Simulation summary

ωB97M-V//PBE0-D3(BJ) run on gas-phase reaction W2O4Cl4 → 2 WO2Cl2 (remark: not checked against measurements) finished: heat of dissociation at 298 K = 60.2 kJ mol⁻¹